Simulation summary

| compound | space group | experimental value | theory | bulk modulus B [GPa] |
|---|---|---|---|---|
| Y3Au5 | P-62m | - | DFT (PBEsol) | 105 |
| GaAl3AsPSb2 | Cm | - | PET-OMat-S (machine-learned potential) | 57 |
| tetragonal Zr8Sn | I4/mmm, tetragonal | - | DFT (PBEsol) | 103 |
| rock-salt HgTe | - | HgTe (zincblende, F-43m): bulk modulus = 42.3 GPa | DFT (r2SCAN) | 54 |
| tetragonal Sr2MgZn | P4/mmm, tetragonal | - | MACE-MPA-0 (machine-learned potential) | 25 |
| monoclinic Cs2CaZn2SeS3 | Cm, monoclinic | - | hybrid DFT (HSE06) | 29 |
| monoclinic FePtNi2 | Pm, monoclinic | - | MACE-MPA-0 (machine-learned potential) | 204 |
| monoclinic Sr2Zr3O8 | C2/m, monoclinic | - | hybrid DFT (HSE06) | 115 |